compound; symmetry; method; cell volume per atom [Å³ per atom]
GaZrAg2; Pmma; r²SCAN; 18
Zn2Nb2Te5; P1; r²SCAN+rVV10; 27
W3CuY4Ba8O24; I4/mmm; r²SCAN+U; 15
MoY3N5; P21/c; r²SCAN; 15